Hf4SiTe5 (#12) / r2SCAN+rVV10 / Im ε_inter at ħω = 0.5 eV: 9.1 / Im ε_inter at ħω = 0.75 eV: 9.5 / Im ε_inter at ħω = 1 eV: 11 / Im ε_inter at ħω = 1.25 eV: 14 / Im ε_inter at ħω = 1.5 eV: 14 / Im ε_inter at ħω = 2 eV: 15
CsMgGaBr4 (P21/m) / r²SCAN / r2SCAN band gap without spin-orbit coupling: 3.47 eV
Rb3PbCu2F9 (#164) / r²SCAN / calculated band gap with SOC: 0.00 eV
Fe3PtSb8 (#10) / r²SCAN / magnetic moment: 0.0 μB/atom